Computed values

r2SCAN meta-GGA gives GaAg3 (space group P-6m2, hexagonal) a net moment of 0.00 μB per atom.
HSE06 hybrid DFT gives PtTeBr2 (space group P-1) a calculated least direct gap of 1.52 eV.
Meep, on r2SCAN with the gap of HSE06 gives Mg3Ga4O9 (space group P-1) a wire-grid extinction ratio at 193 nm of 6.8 dB and a wire-grid transmittance at 193 nm of 63 %.
r2SCAN+rVV10 predicts that GeF2 (space group P212121, orthorhombic) has an energy of formation of -2.20 eV per atom. Measurements on it find a formation enthalpy of -157.35 kcal/mol (298 K).
r2SCAN meta-GGA predicts that the (103) surface of defect chalcopyrite CdGa2S4 (space group I-4) has a surface energy of 0.63 J/m².
r2SCAN+rVV10 gives Ga2TeSe2 (space group I41md, tetragonal) a density of 4.99 g/cm³, an energy above competing phases of -10 meV/atom and a cohesive energy of 3.39 eV/atom.
r2SCAN with spin-orbit coupling gives Sc2NH (space group P3m1, trigonal) an inversion energy by r2SCAN (negative if inverted) of -0.05 eV.
r2SCAN meta-GGA gives La2O3 (space group P1, triclinic) (spin polarization neglected) an energy of formation of -3.61 eV per atom. In experiments on La2O3 (A-type (hexagonal), P-3m1), the formation enthalpy is -1793 kJ/mol (298.15 K, combustion calorimetry).
r2SCAN, with independent particles predicts that Gd2Cu2Sn (space group Cmmm) has a film's extinction coefficient k at 365 nm of 2.39 and a film's refractive index n at 365 nm of 2.31.
r2SCAN's bands fitted to HSE06's (with spin-orbit coupling) predicts that ZnCd2Hg2Te5 (space group I-4m2, tetragonal) has a band gap of the bands used, in HSE06 with spin-orbit coupling of 0.60 eV.
r2SCAN meta-GGA gives Nb2CS MAX phase a shear modulus of 98 GPa and a Young's modulus of 252 GPa.
vdW-DF-cx predicts that CaC (space group C2/m, monoclinic) has a density of 1.99 g/cm³, an energy above competing phases of 135 meV/atom and a states at Fermi level of 0.52 per eV per atom.